SrMgPtGe2 (I-4m2), +1.5% biaxial strain in the (001) plane
functional: DFT-PBEsol
volume: 20.5 Å³ per atom

Ir2RhTa3Zr6 (Cmmm), +1.5% isotropic strain within the (100) plane
functional: hybrid DFT (HSE06)
volume: 19.2 Å³ per atom

CaO2 (Immm)
functional: HISS
volume: 12.6 Å³ per atom

TlZnRhI6 (P312)
functional: r2SCAN-L
volume: 37.9 Å³ per atom

Ag2BGaSe3Te (P1)
functional: PET-OMAD-S+D3(BJ) (machine-learned potential)
volume: 21.5 Å³ per atom

CoCr2 (Fd-3m), -1.5% isotropic strain within the (111) plane
functional: PET-MAD-S 1.6 (machine-learned potential)
volume: 11.0 Å³ per atom

SSe3Ti2 (Pm), -3% [100] uniaxial strain
functional: HSE06+D3(BJ)
volume: 19.2 Å³ per atom

Ti6PtAu (Pm-3)
functional: rSCAN
volume: 16.1 Å³ per atom

Nb3Ti (P4/nmm)
functional: vdW-DF3-opt2
volume: 17.5 Å³ per atom

LuScTe2BrCl (Pmm2), -3% biaxial strain in the (001) plane
functional: HSE06+D3
volume: 30.5 Å³ per atom

OSc3Zn (Pm-3m)
functional: SevenNet-l3i5 (machine-learned potential)
volume: 16.8 Å³ per atom

Co2GeNi2Si (P4mm)
functional: hybrid DFT (HSE06)
remark: doubtful
volume: 12.2 Å³ per atom